Relaxed structures from a DFT study of an In vacancy near the interface of Al2O3 on In-terminated InP(001)

They can include metastable forms and reference structures, such as a clean host or a free molecule. Learned potentials proposed many of the starting structures, and made any amorphous part.

A periodic cell (Al58H2In55O98P48, charge -1), relaxed in r2SCAN:
261
Lattice="11.8136 0 0 0 11.8136 0 0.3338 0.4991 31.6408" pbc="T T T"
In 6.459 5.712 0.006
In 0.496 0.148 0.071
O 7.891 10.865 0.093
In 8.992 3.065 0.155
In 2.757 3.317 0.225
In 11.507 6.308 0.166
In 6.066 0.059 0.414
In 8.922 9.244 0.897
In 2.927 9.109 1.003
P 4.512 4.768 1.543
P 7.407 1.795 1.698
P 10.285 4.665 1.693
P 1.535 1.729 1.816
P 1.352 7.425 1.841
P 7.309 7.502 1.753
P 10.636 10.797 1.857
P 4.548 10.661 2.028
In 5.889 3.292 3.148
In 8.957 0.325 3.21
In 11.817 3.215 3.19
In 3.058 6.087 3.222
In 8.838 6.113 3.252
In 0.037 9.126 3.317
In 2.969 0.347 3.387
In 5.97 9.006 3.364
P 4.533 1.796 4.741
P 10.358 1.801 4.748
P 1.537 4.638 4.684
P 7.375 4.66 4.737
P 10.35 7.599 4.711
P 7.493 10.585 4.678
P 4.414 7.602 4.779
P 1.545 10.576 4.79
In 5.993 0.241 6.179
In 11.83 0.269 6.198
In 2.996 3.204 6.224
In 8.877 3.232 6.246
In 5.937 6.144 6.239
In 11.875 6.141 6.172
In 8.916 9.107 6.209
In 2.992 9.112 6.284
P 1.51 1.725 7.68
P 7.436 1.709 7.695
P 4.465 4.668 7.701
P 10.387 4.707 7.691
P 1.489 7.621 7.696
P 7.422 7.646 7.681
P 4.497 10.608 7.688
P 10.376 10.591 7.677
In 2.981 0.247 9.172
In 8.917 0.244 9.189
In 5.964 3.197 9.174
In 11.848 3.2 9.175
In 2.982 6.144 9.158
In 8.921 6.201 9.183
In 5.953 9.117 9.18
In 11.831 9.116 9.179
P 4.469 1.72 10.627
P 1.499 4.697 10.642
P 7.469 4.678 10.622
P 4.466 7.609 10.613
P 10.402 1.71 10.664
P 10.36 7.683 10.702
P 1.473 10.607 10.651
P 7.436 10.581 10.652
In 5.965 0.261 12.116
In 2.99 3.206 12.088
In 8.963 3.232 12.144
In 5.998 6.169 12.089
In 2.948 9.076 12.052
In 11.828 0.24 12.234
In 11.837 6.162 12.152
In 8.881 9.163 12.226
P 7.433 1.771 13.548
P 4.502 4.673 13.529
P 4.458 10.507 13.47
P 1.513 1.818 13.642
P 7.461 7.566 13.638
P 1.482 7.677 13.628
P 10.542 4.585 13.684
P 10.252 10.706 13.774
P 0.176 3.161 14.892
In 3.024 11.999 14.919
In 3.004 6.113 14.972
In 5.915 9.084 14.975
In 5.951 3.212 15.053
In 8.921 5.979 15.093
In 11.671 9.039 15.115
In 8.823 0.528 15.329
P 1.511 4.401 16.198
P 4.674 1.426 16.402
P 1.376 10.684 16.408
P 4.556 7.492 16.503
P 7.203 10.673 16.464
P 7.531 4.449 16.66
P 10.416 7.387 16.672
In 8.805 9.1 17.544
In 9.005 2.303 17.572
In 3.036 2.823 17.587
In 2.848 8.961 17.555
In 6.4 6.343 17.929
In 0.367 5.814 18.027
H 10.299 3.09 18.435
O 1.373 7.684 18.367
In 6.046 12.089 18.414
O 7.301 8.049 18.621
In 1.171 11.677 18.744
O 1.538 1.919 18.802
O 7.799 1.288 19.089
O 4.386 3.286 19.119
O 2.716 10.266 19.247
O 8.598 10.194 19.398
O 3.428 5.995 19.643
O 4.313 0.652 19.757
O 0.672 4.606 19.852
Al 4.605 4.787 19.949
Al 0.858 8.287 19.892
Al 7.119 9.249 19.919
O 5.616 10.174 19.866
O 6.104 5.757 19.963
O 11.194 9.221 19.985
Al 1.095 2.905 20.193
Al 4.012 10.813 20.342
O 11.635 11.646 20.294
Al 10.058 10.663 20.351
Al 4.361 2.213 20.71
Al 7.965 1.407 20.881
O 11.777 7.049 20.859
O 11.412 2.447 20.996
O 2.257 8.313 21.019
O 6.246 2.159 21.073
Al 3.116 6.797 21.113
O 2.56 2.917 21.209
O 9.538 0.465 21.309
Al 0.455 5.478 21.364
O 7.141 8.207 21.402
Al 6.191 6.677 21.511
O 8.527 3.07 21.62
O 4.735 3.991 21.552
Al 10.82 8.409 21.648
O 9.485 9.67 21.749
Al 11.364 0.797 21.853
O 3.178 10.632 21.991
Al 10.244 3.246 22.091
Al 6.692 3.659 22.066
O 2.121 5.631 22.089
O 4.54 6.914 22.136
O 7.297 11.939 22.095
O 4.26 1.164 22.329
O 10.885 4.899 22.34
O 6.906 5.419 22.544
O 1.234 0.891 22.578
Al 3.052 4.054 22.559
Al 2.124 9.253 22.559
O 9.748 7.409 22.678
Al 8.348 8.601 22.744
O 0.301 9.123 22.676
Al 5.948 1.062 22.76
Al 8.919 11.477 22.987
Al 2.852 12.122 23.008
O 10.804 11.502 23.289
O 10.951 2.304 23.425
O 6.487 2.669 23.522
Al 10.206 6.001 23.617
O 1.573 3.732 23.743
O 2.823 8.087 23.74
O 4.112 4.736 23.847
Al 3.766 6.549 23.94
O 8.437 9.999 23.931
Al 1.026 2.042 23.96
Al 11.769 10.269 24.018
O 8.774 1.113 24.118
O 7.517 7.7 24.072
Al 7.205 5.989 24.234
O 1.779 10.344 24.239
O 8.899 5.179 24.433
O 2.772 1.249 24.541
O 6.103 0.43 24.552
O 11.669 6.353 24.571
Al 7.279 1.737 24.766
Al 1.136 5.094 24.859
O 5.232 6.803 24.885
Al 10.246 1.611 25.059
Al 2.365 8.954 25.222
Al 8.105 8.95 25.34
O 12.035 1.424 25.404
Al 4.987 4.61 25.383
O 6.739 4.76 25.417
O 2.571 5.943 25.374
O 10.957 9.562 25.411
O 6.297 9.563 25.61
O 9.395 7.594 25.769
Al 8.469 4.116 25.893
Al 11.316 7.763 25.866
O 10.16 3.303 25.96
Al 6.037 11.253 26.03
Al 3.666 1.419 26.06
O 4.57 2.996 26.118
Al 5.362 8.145 26.056
O 7.765 2.489 26.228
O 3.685 8.737 26.347
O 1 4.273 26.441
O 1.205 8.305 26.359
O 9.691 0.456 26.464
O 4.532 11.825 26.727
O 8.548 9.723 26.926
Al 10.227 10.518 26.884
Al 0.725 0.972 26.992
O 4.463 5.338 27.025
Al 2.584 5.083 27.139
Al 11.369 3.58 27.228
O 11.065 6.528 27.189
Al 9.299 6.64 27.245
O 6.535 7.453 27.249
O 12.035 11.17 27.232
O 2.362 1.446 27.302
O 8.626 5.038 27.433
O 6.901 12.079 27.39
Al 8.39 1.279 27.566
Al 2.564 8.086 27.736
Al 4.788 3.647 27.881
O 11.506 1.987 28.035
O 1.896 6.424 28.1
Al 5.528 6.326 28.274
Al 7.633 8.853 28.277
O 3.045 3.793 28.367
O 10.79 9.421 28.415
O 4.126 7.554 28.536
Al 5.363 12.162 28.518
O 4.863 2.071 28.602
O 6.141 4.622 28.635
Al 12.058 6.128 28.554
O 8.551 2.668 28.738
O 8.82 7.467 28.672
O 6.073 9.685 28.651
O 11.646 4.423 28.808
O 1.977 9.525 28.844
Al 0.384 10.368 28.77
Al 3.045 1.923 28.935
Al 7.868 4.246 28.902
O 9.195 12.113 29.01
O 3.668 11.944 29.327
Al 10.632 1.226 29.41
Al 5.144 8.553 29.579
Al 9.999 8.4 29.681
O 11.447 7.104 29.804
O 8.464 9.541 29.778
O 6.091 7.087 29.931
O 11.77 11.715 29.891
Al 2.999 10.504 29.965
Al 8.025 11.212 29.983
O 6.432 12.042 30.001
O 1.72 2.154 30.136
Al 0.553 3.496 30.168
O 8.116 4.832 30.602
O 10.895 2.487 30.718
O 4.141 9.373 30.716
H 4.271 3.002 30.861
O 1.272 4.748 31.18
O 10.385 8.465 31.429
O 2.091 10.846 31.422

A periodic cell (Al58H2In55O98P48, charge -1), relaxed in r2SCAN:
261
Lattice="11.8136 0 0 0 11.8136 0 0.3338 0.4991 31.6408" pbc="T T T"
In 6.46 5.711 0.013
In 0.5 0.149 0.075
O 7.872 10.859 0.105
In 8.991 3.055 0.151
In 2.759 3.307 0.229
In 11.513 6.293 0.168
In 6.049 0.06 0.413
In 8.909 9.235 0.888
In 2.923 9.104 1.003
P 4.502 4.773 1.538
P 7.392 1.797 1.689
P 10.273 4.66 1.692
P 1.517 1.734 1.821
P 1.342 7.426 1.839
P 7.293 7.503 1.754
P 10.62 10.797 1.845
P 4.531 10.667 2.03
In 5.87 3.292 3.137
In 8.936 0.321 3.194
In 11.792 3.211 3.192
In 3.041 6.085 3.216
In 8.822 6.108 3.243
In 11.83 9.127 3.304
In 2.943 0.346 3.384
In 5.948 9.007 3.357
P 4.502 1.804 4.728
P 10.324 1.797 4.742
P 1.511 4.642 4.677
P 7.349 4.663 4.724
P 10.326 7.602 4.695
P 7.465 10.591 4.667
P 4.388 7.606 4.772
P 1.512 10.58 4.78
In 5.949 0.241 6.159
In 11.791 0.264 6.19
In 2.963 3.205 6.214
In 8.839 3.229 6.233
In 5.911 6.145 6.223
In 11.846 6.145 6.157
In 8.882 9.101 6.188
In 2.959 9.118 6.267
P 1.473 1.725 7.66
P 7.375 1.717 7.675
P 4.427 4.681 7.683
P 10.343 4.718 7.664
P 1.456 7.63 7.677
P 7.38 7.657 7.665
P 4.458 10.612 7.674
P 10.331 10.581 7.662
In 8.836 0.224 9.146
In 11.805 3.21 9.135
In 2.961 6.173 9.142
In 2.931 0.243 9.156
In 5.893 3.193 9.16
In 8.875 6.206 9.159
In 5.905 9.12 9.17
In 11.779 9.098 9.163
P 4.405 1.719 10.618
P 10.321 1.712 10.569
P 1.465 4.716 10.583
P 7.379 4.71 10.581
P 4.426 7.635 10.627
P 1.43 10.581 10.622
P 10.306 7.675 10.691
P 7.369 10.583 10.65
In 8.836 3.193 12.029
In 11.716 0.211 12.107
In 5.888 0.258 12.123
In 2.956 3.261 12.054
In 5.939 6.181 12.116
In 11.846 6.186 12.113
In 2.884 9.068 12.088
In 8.827 9.165 12.217
P 7.369 1.779 13.515
P 1.327 1.857 13.454
P 10.45 4.535 13.502
P 4.437 4.694 13.536
P 4.328 10.583 13.503
P 7.445 7.557 13.651
P 1.438 7.656 13.65
P 10.197 10.739 13.714
P 11.626 3.011 14.646
In 2.882 0.327 14.969
In 5.919 3.24 15.032
In 5.829 9.093 14.982
In 2.778 5.91 15.061
In 11.575 9.052 15.064
In 9.016 6.038 15.186
In 8.795 0.576 15.296
P 1.134 4.158 16.064
P 4.612 1.506 16.402
P 4.473 7.448 16.438
P 1.297 10.709 16.394
P 7.142 10.717 16.417
P 7.534 4.462 16.629
P 10.479 7.48 16.709
In 8.759 9.112 17.438
In 2.844 9.02 17.498
In 8.971 2.289 17.584
In 3.014 2.993 17.574
In 6.376 6.365 17.887
In 1.883 5.564 18.271
O 1.487 7.646 18.386
In 6.016 12.088 18.385
H 10.269 2.958 18.512
O 7.277 8.067 18.563
In 1.22 11.705 18.736
O 1.63 1.912 18.863
O 7.761 1.26 19.084
O 4.467 3.274 19.173
O 2.774 10.298 19.202
O 8.639 10.167 19.351
O 4.375 0.641 19.776
O 3.48 5.991 19.754
Al 0.858 8.212 19.88
Al 7.155 9.242 19.886
O 5.647 10.158 19.86
O 0.844 4.58 19.957
Al 4.699 4.761 20.006
O 6.133 5.797 19.955
O 11.226 9.18 19.987
Al 1.18 2.871 20.262
Al 10.088 10.627 20.318
Al 4.049 10.802 20.338
O 11.67 11.611 20.276
Al 4.417 2.198 20.728
Al 7.988 1.387 20.874
O 11.831 7.032 20.928
O 11.464 2.429 21.018
O 2.28 8.321 21.014
O 6.288 2.153 21.107
Al 3.162 6.837 21.225
O 9.569 0.452 21.282
O 2.648 2.889 21.278
Al 0.509 5.463 21.417
O 7.196 8.209 21.38
Al 6.252 6.686 21.52
O 8.568 3.052 21.626
O 4.809 4.006 21.609
Al 10.856 8.4 21.659
O 9.518 9.667 21.74
Al 11.398 0.761 21.822
O 3.194 10.634 21.978
Al 10.284 3.229 22.1
Al 6.749 3.648 22.095
O 7.338 11.927 22.105
O 2.185 5.647 22.168
O 4.614 6.932 22.177
O 4.314 1.136 22.347
O 10.921 4.883 22.358
O 6.97 5.419 22.545
O 1.259 0.882 22.579
Al 3.111 4.047 22.607
Al 2.137 9.267 22.555
O 9.776 7.409 22.691
Al 8.381 8.604 22.738
O 0.324 9.128 22.693
Al 5.997 1.053 22.777
Al 8.957 11.47 22.977
Al 2.884 12.124 23.009
O 10.834 11.503 23.275
O 10.981 2.32 23.457
O 6.535 2.665 23.549
Al 10.241 5.996 23.617
O 2.847 8.091 23.736
O 1.604 3.73 23.762
O 4.152 4.74 23.891
O 8.474 9.995 23.929
Al 1.039 2.04 23.96
Al 3.786 6.548 23.986
Al 11.795 10.279 24.025
O 8.814 1.1 24.129
O 7.534 7.703 24.064
Al 7.259 5.987 24.236
O 1.808 10.355 24.242
O 8.94 5.179 24.447
O 2.801 1.256 24.542
O 6.145 0.424 24.568
O 11.697 6.355 24.578
Al 7.324 1.725 24.785
Al 1.161 5.095 24.871
O 5.247 6.809 24.926
Al 10.276 1.616 25.072
Al 2.389 8.963 25.219
Al 8.127 8.954 25.337
O 12.063 1.41 25.412
Al 5.033 4.621 25.414
O 6.782 4.775 25.432
O 2.588 5.953 25.394
O 10.98 9.572 25.418
O 6.323 9.567 25.621
O 9.413 7.6 25.773
Al 8.503 4.118 25.906
Al 11.338 7.769 25.865
O 10.189 3.304 25.978
Al 6.064 11.256 26.044
Al 3.69 1.429 26.063
O 4.603 3.003 26.14
Al 5.383 8.156 26.078
O 7.797 2.492 26.243
O 1.228 8.312 26.357
O 3.705 8.755 26.351
O 9.715 0.463 26.486
O 1.025 4.278 26.457
O 4.556 11.836 26.736
O 8.569 9.727 26.93
Al 10.248 10.522 26.891
Al 0.751 0.973 27.002
O 4.485 5.342 27.047
Al 11.396 3.584 27.241
Al 2.607 5.09 27.154
O 11.087 6.54 27.193
Al 9.321 6.647 27.25
O 12.058 11.173 27.244
O 2.386 1.457 27.308
O 6.561 7.462 27.269
O 8.655 5.043 27.445
O 6.922 12.085 27.405
Al 8.411 1.286 27.583
Al 2.582 8.096 27.736
Al 4.807 3.652 27.901
O 11.534 1.992 28.049
O 1.917 6.434 28.11
Al 5.548 6.333 28.285
Al 7.654 8.857 28.281
O 3.064 3.802 28.387
O 10.806 9.426 28.425
O 4.148 7.568 28.533
Al 5.375 12.172 28.522
O 4.879 2.079 28.625
O 6.164 4.628 28.648
Al 12.078 6.137 28.558
O 8.841 7.471 28.679
O 6.097 9.693 28.662
O 8.575 2.676 28.758
O 11.661 4.434 28.818
O 1.993 9.527 28.85
Al 0.401 10.371 28.779
Al 3.06 1.929 28.945
Al 7.891 4.256 28.911
O 9.204 12.12 29.032
O 3.678 11.949 29.331
Al 10.646 1.229 29.415
Al 5.161 8.563 29.585
Al 10.017 8.401 29.689
O 11.471 7.115 29.809
O 8.482 9.545 29.788
O 6.099 7.092 29.943
O 11.782 11.718 29.898
Al 3.013 10.509 29.969
Al 8.026 11.213 29.99
O 6.436 12.047 30.006
O 1.735 2.161 30.147
Al 0.562 3.499 30.175
O 8.127 4.842 30.613
O 10.907 2.489 30.725
O 4.155 9.379 30.723
H 4.285 2.967 30.898
O 1.277 4.751 31.191
O 10.381 8.445 31.442
O 2.096 10.847 31.423

A periodic cell (Al58H2In55O98P48, charge -1), relaxed in r2SCAN:
261
Lattice="11.8136 0 0 0 11.8136 0 0.3338 0.4991 31.6408" pbc="T T T"
In 6.465 5.73 0.007
In 0.512 0.154 0.076
O 7.909 10.867 0.093
In 9.001 3.075 0.154
In 2.767 3.33 0.223
In 11.508 6.325 0.164
In 6.085 0.061 0.421
In 8.942 9.258 0.915
In 2.953 9.115 1.013
P 4.535 4.771 1.554
P 7.431 1.798 1.705
P 10.306 4.672 1.7
P 1.563 1.74 1.828
P 1.373 7.429 1.843
P 7.336 7.509 1.772
P 10.662 10.805 1.87
P 4.577 10.664 2.043
In 8.99 0.339 3.223
In 0.04 3.236 3.205
In 5.924 3.303 3.159
In 3.087 6.098 3.23
In 8.875 6.124 3.272
In 0.074 9.137 3.329
In 3.005 0.362 3.4
In 6.006 9.02 3.387
P 1.573 4.662 4.712
P 10.395 7.613 4.734
P 7.534 10.602 4.705
P 4.576 1.806 4.761
P 10.402 1.807 4.758
P 7.415 4.664 4.755
P 4.447 7.61 4.792
P 1.585 10.585 4.802
In 0.067 0.283 6.216
In 6.042 0.262 6.213
In 3.036 3.214 6.243
In 0.119 6.182 6.216
In 8.97 9.128 6.235
In 8.932 3.24 6.26
In 5.974 6.153 6.251
In 3.037 9.127 6.301
P 1.571 1.721 7.705
P 7.504 1.721 7.732
P 4.498 4.686 7.721
P 10.462 4.699 7.696
P 7.467 7.656 7.683
P 4.542 10.619 7.71
P 10.438 10.61 7.711
P 1.544 7.675 7.761
In 3.026 0.237 9.216
In 9.001 0.264 9.241
In 0.119 3.212 9.206
In 6.001 3.209 9.181
In 3.026 6.157 9.207
In 8.986 6.199 9.154
In 6.006 9.129 9.19
In 11.904 9.196 9.27
P 4.544 1.702 10.643
P 7.508 4.706 10.587
P 4.523 7.639 10.646
P 10.471 1.759 10.716
P 1.56 4.702 10.691
P 10.446 7.644 10.669
P 7.504 10.575 10.665
P 1.514 10.716 10.807
In 6.047 0.255 12.143
In 3.135 3.243 12.091
In 9 3.316 12.146
In 6.101 6.21 12.09
In 2.956 9.039 12.109
In 11.782 6.077 12.221
In 8.987 9.115 12.159
In 11.904 0.474 12.44
P 4.691 4.655 13.496
P 4.511 10.497 13.47
P 7.562 1.73 13.553
P 1.555 7.533 13.645
P 10.581 4.456 13.726
P 7.582 7.585 13.661
P 10.411 10.579 13.696
P 1.781 2.086 13.935
In 6.042 3.128 15.042
In 2.915 5.73 14.954
In 5.937 9.026 14.981
In 3.165 12.005 14.973
In 9.006 5.873 15.052
In 11.896 9.033 15.11
In 8.939 0.29 15.186
P 1.377 3.656 15.587
P 4.507 7.35 16.377
P 1.485 10.714 16.422
P 4.817 1.386 16.457
P 10.489 1.733 16.535
P 7.235 10.668 16.451
P 7.479 4.525 16.64
P 10.474 7.385 16.652
In 2.95 8.95 17.424
In 3.005 2.777 17.468
In 8.802 9.061 17.505
In 6.315 6.371 17.911
In 11.99 0.483 18.121
In 8.918 2.881 18.114
O 1.408 7.876 18.403
In 6.074 12.094 18.46
In 11.796 6.392 18.642
O 7.286 8.044 18.587
O 1.474 2.016 18.731
O 7.776 1.343 19.147
O 4.289 3.289 19.082
H 9.553 4.021 19.278
O 2.718 10.043 19.288
O 8.615 10.171 19.342
O 3.354 6.006 19.63
O 4.289 0.631 19.741
Al 1.298 9.02 19.731
O 0.614 4.658 19.802
O 5.629 10.204 19.82
Al 4.524 4.787 19.92
O 6.028 5.763 19.935
Al 7.123 9.24 19.895
O 11.386 9.293 20.009
Al 1.061 2.952 20.139
O 11.529 11.744 20.111
Al 10.067 10.643 20.311
Al 3.966 10.797 20.302
Al 4.295 2.206 20.674
O 11.54 6.898 20.704
Al 7.912 1.404 20.937
O 11.374 2.479 20.967
O 6.185 2.162 21.084
Al 3.025 6.787 21.105
O 2.152 8.282 21.11
O 2.499 2.937 21.184
O 9.487 0.446 21.324
Al 0.378 5.446 21.384
O 7.114 8.189 21.372
O 4.674 3.994 21.526
Al 6.13 6.675 21.492
Al 10.893 8.355 21.551
O 9.507 9.561 21.626
O 8.469 3.045 21.683
Al 11.337 0.79 21.767
O 3.135 10.613 21.974
Al 10.196 3.232 22.103
Al 6.62 3.66 22.078
O 2.039 5.62 22.088
O 4.472 6.899 22.117
O 7.245 11.948 22.124
O 4.198 1.174 22.311
O 10.856 4.86 22.398
O 1.191 0.88 22.538
Al 3.005 4.049 22.547
O 6.844 5.42 22.535
Al 2.099 9.232 22.624
O 9.79 7.396 22.675
Al 8.389 8.562 22.687
O 0.279 9.05 22.708
Al 5.88 1.068 22.767
Al 8.897 11.505 22.993
Al 2.804 12.11 22.975
O 10.789 11.465 23.219
O 10.917 2.283 23.42
O 6.417 2.67 23.537
Al 10.179 6.001 23.643
O 1.552 3.707 23.746
O 4.085 4.728 23.834
O 2.823 8.082 23.786
Al 0.975 2.02 23.934
Al 3.759 6.543 23.941
O 8.466 9.98 23.864
O 7.528 7.697 24.034
Al 11.72 10.232 23.995
O 8.745 1.111 24.135
Al 7.152 6 24.229
O 1.74 10.322 24.242
O 8.855 5.182 24.438
O 2.732 1.207 24.527
O 6.062 0.431 24.559
O 11.655 6.337 24.59
Al 7.239 1.739 24.767
Al 1.119 5.076 24.859
O 5.241 6.817 24.855
Al 10.217 1.624 25.072
Al 8.111 8.949 25.293
Al 2.347 8.957 25.253
O 12.005 1.415 25.397
Al 4.957 4.557 25.369
O 6.702 4.75 25.407
O 2.558 5.921 25.376
O 10.937 9.558 25.418
O 6.297 9.561 25.581
O 9.386 7.584 25.757
Al 8.433 4.12 25.89
Al 11.304 7.753 25.868
Al 3.638 1.383 26.042
O 10.135 3.307 25.967
Al 5.356 8.149 26.04
Al 6.022 11.243 26.032
O 4.543 2.961 26.113
O 7.74 2.488 26.226
O 0.982 4.26 26.445
O 1.189 8.3 26.382
O 3.678 8.728 26.367
O 9.674 0.457 26.469
O 4.513 11.803 26.73
O 8.534 9.719 26.897
Al 10.213 10.516 26.882
Al 0.706 0.966 26.981
O 4.45 5.316 27.009
Al 2.568 5.069 27.135
Al 11.35 3.578 27.233
O 11.044 6.521 27.194
Al 9.279 6.636 27.236
O 6.511 7.448 27.241
O 12.021 11.166 27.235
O 2.345 1.429 27.295
O 8.594 5.041 27.431
O 6.887 12.073 27.39
Al 8.373 1.282 27.569
Al 2.553 8.069 27.753
Al 4.773 3.631 27.878
O 11.495 1.982 28.035
O 1.881 6.407 28.104
Al 5.51 6.316 28.265
Al 7.613 8.857 28.253
O 3.03 3.777 28.362
O 10.771 9.424 28.415
Al 5.351 12.145 28.521
O 4.852 2.057 28.605
O 6.117 4.616 28.641
Al 12.04 6.122 28.555
O 4.109 7.53 28.555
O 6.044 9.683 28.623
O 8.52 2.669 28.74
O 8.802 7.471 28.659
O 11.632 4.418 28.815
Al 0.373 10.361 28.77
Al 3.033 1.907 28.925
Al 7.847 4.249 28.906
O 1.963 9.512 28.859
O 9.192 12.119 29.015
O 3.654 11.932 29.326
Al 10.639 1.215 29.416
Al 5.137 8.548 29.572
Al 9.977 8.402 29.674
O 11.431 7.102 29.804
O 8.438 9.541 29.76
O 6.095 7.091 29.926
O 11.774 11.706 29.9
Al 2.991 10.496 29.973
Al 8.026 11.213 29.985
O 6.426 12.027 30.009
O 1.719 2.146 30.14
Al 0.556 3.494 30.169
O 8.113 4.838 30.606
O 10.897 2.484 30.721
O 4.144 9.37 30.718
H 4.28 3.028 30.854
O 1.277 4.746 31.179
O 10.377 8.478 31.42
O 2.104 10.849 31.442
